Crystal & Space group & Case & Functional & Highest spin moment of any atom [μB] \\
\hline
CrHfNaTe$_4$ & #8 & spins alternating (001) planes & HISS & 3.538 \\